Simulation summary

Formula, Symmetry, Theory, Result
SrAlSiH, P3m1, DFT (PBEsol), shear modulus (Hill average) 43.02 GPa; Young's modulus (Hill average) 102.3 GPa; elastic constant C11 151.0 GPa; elastic constant C12 42.60 GPa; elastic constant C13 25.37 GPa
trigonal MoZr2N3, "P-3m1, No. 164", PET-MAD-S 1.6 (machine-learned potential), shear modulus (Hill average) 87.22 GPa; Young's modulus (Hill average) 233.1 GPa; elastic constant C11 339.6 GPa; elastic constant C12 188.3 GPa; elastic constant C13 174.0 GPa; elastic constant C33 380.9 GPa
cubic CsMnF3, Pm-3m, CHGNet 0.3.0 (machine-learned potential), shear modulus (Hill average) 21.88 GPa; Young's modulus (Hill average) 58.93 GPa; Poisson's ratio (Hill average) 0.346; longitudinal speed of sound in a polycrystal 4.383 km/s; transverse speed of sound in a polycrystal 2.124 km/s; elastic Debye temperature 277.7 K
Cd2HgZnSe4, P3m1, Stillinger-Weber (force field), shear modulus (Hill average) 26.72 GPa; Young's modulus (Hill average) 69.22 GPa; elastic constant C11 99.62 GPa; elastic constant C12 40.45 GPa; elastic constant C13 34.35 GPa; elastic constant C33 91.32 GPa
orthorhombic BaCu2S3, "Cmcm, No. 63", PET-OMat-S (machine-learned potential), shear modulus (Hill average) 11.26 GPa; Young's modulus (Hill average) 31.08 GPa; Poisson's ratio (Hill average) 0.380; longitudinal speed of sound in a polycrystal 3.491 km/s; transverse speed of sound in a polycrystal 1.538 km/s; elastic Debye temperature 187.5 K
monoclinic Ga2AlSbAs2, "Pm, No. 6", DFT (PBE), shear modulus (Hill average) 35.15 GPa; Young's modulus (Hill average) 87.02 GPa; Poisson's ratio (Hill average) 0.238; Vickers hardness (empirical estimate) 5.308 GPa; longitudinal speed of sound in a polycrystal 4.651 km/s; transverse speed of sound in a polycrystal 2.728 km/s
rhombohedral Cd5Zn2SSe6, "R3m, No. 160", MACE-MPA-0 (machine-learned potential), shear modulus (Hill average) 15.21 GPa; Young's modulus (Hill average) 40.97 GPa; elastic constant C11 68.66 GPa; elastic constant C12 33.15 GPa; elastic constant C13 29.35 GPa; elastic constant C33 80.53 GPa
monoclinic SnSi3O8, "C2, No. 5", SevenNet-0 (machine-learned potential), shear modulus (Hill average) 24.57 GPa; Young's modulus (Hill average) 43.53 GPa
monoclinic AlCu2InO4, "C2/m, No. 12", MACE-MPA-0 (machine-learned potential), shear modulus (Hill average) 51.74 GPa; Young's modulus (Hill average) 138.3 GPa; Poisson's ratio (Hill average) 0.336; longitudinal speed of sound in a polycrystal 6.111 km/s; transverse speed of sound in a polycrystal 3.036 km/s; elastic Debye temperature 439.3 K
orthorhombic PdNi3Si8, "Cmmm, No. 65", MACE-MPA-0 (machine-learned potential), shear modulus (Hill average) 32.48 GPa; Young's modulus (Hill average) 90.80 GPa; Poisson's ratio (Hill average) 0.398; longitudinal speed of sound in a polycrystal 6.236 km/s; transverse speed of sound in a polycrystal 2.570 km/s; elastic Debye temperature 357.0 K
orthorhombic HYO2, "Pmn2_1, No. 31", PET-OMAD-S (machine-learned potential), shear modulus (Hill average) 60.08 GPa; Young's modulus (Hill average) 152.8 GPa; Poisson's ratio (Hill average) 0.272; longitudinal speed of sound in a polycrystal 6.524 km/s; transverse speed of sound in a polycrystal 3.652 km/s; elastic Debye temperature 540.4 K
monoclinic Pt4Zn3Sn3, "P2/m, No. 10", PET-OMAD-S (machine-learned potential), shear modulus (Hill average) 36.19 GPa; Young's modulus (Hill average) 99.39 GPa